Simulation summary

Compound  Space group  Case  Theory  Remark  Work function [eV]
intermetallic Zr2ZnAl  -  (010) surface slab, roughly 8 angstroms thick, using the ordered phase's crystallographic axes, outermost aluminum atoms replaced by tin  GGA-PBEsol  -  3.5
CaMg5La4  P4/mmm  (101) surface, 15.4 Å film  HSE03  -  2.9
intermetallic LuIrAl  P-62m  (10-10) face, t_film = 12.0 Å  r2SCAN+SOC  -  3.3
intermetallic IrAl2  P-62m  (10-10) face, t_film = 18.4 Å  r2SCAN+SOC  -  4.7
intermetallic InSnBi  F-43m  (110) face, t_film = 12.9 Å  GGA-PBEsol  -  4.2
ErFS  P4/nmm  (100) face, t_film = 5.6 Å  GGA-PBEsol  not the ground state; doubtful  5.6
LaIr2Ga2  P4/nmm  (100) surface, 8.5 Å film  optB86b-vdW  -  4.1
intermetallic Sc4RhAu2Ag  R-3m  (10-10) face, t_film = 6.8 Å  HISS  -  3.4
Ti2AlO5  Cmcm  (001) surface, 19.3 Å film  GGA-PBEsol  -  3.0
TiBi2  I4/mcm  (101) surface, 6.7 Å film  MVS  -  4.2
ordered Ta0.8Nb0.2Ir  P4/mmm  (110) face, t_film = 8.1 Å  r2SCAN+SOC  -  4.7
intermetallic BaAuSn3  I4mm  (100) face, t_film = 7.5 Å  HSE12+SOC  -  3.8